Calculated properties

Within DFT (PBEsol), BaIP (Cc, No. 9) (biaxial ε<sub>∥</sub> = +1.2%, (100) plane) is found to have an energy relative to the unstrained structure of 0.461 meV atom⁻¹ and a mean in-plane stress (negative in compression) of 0.189 GPa.

Within DFT (PBEsol), MnRh2O4 (Fd-3m) (-2.4% biaxial strain in the (001) plane) (remark: doubtful) is found to have an energy relative to the unstrained structure of 8.592 meV atom⁻¹.

Within DFT-LDA, ordered Hf<sub>0.25</sub>Ti<sub>0.75</sub>O<sub>2</sub> (Cmmm, No. 65) (+1% biaxial strain parallel to (001), zero out-of-plane strain) is found to have an energy relative to the unstrained structure of 3.333 meV atom⁻¹ and a mean in-plane stress (negative in compression) of 4.886 GPa.

Mo3WS8 (Pmm2) (+1.6% biaxial strain in the (010) plane) was studied in CHGNet 0.3.0+D3(BJ) (machine-learned potential), where its energy relative to the unstrained structure equals 6.717 meV atom⁻¹ and its mean in-plane stress (negative in compression) equals 3.587 GPa.